DFT results

Formula & Space group & Method & Pressure coefficient of the band gap dE_g/dP [meV/GPa] & Calculated V(dE_g/dV) [eV] & Calculated derivative of the smallest direct gap with respect to ln V [eV] & K [GPa] \\
\hline
BaSrTe4 & P4/nbm & r2SCAN+rVV10 & -16.5 & 0.58 & 1.71 & 34.8 \\
CsScTe2 & R-3m & r2SCAN+rVV10 & -81.0 & 2.71 & 1.51 & 33.5 \\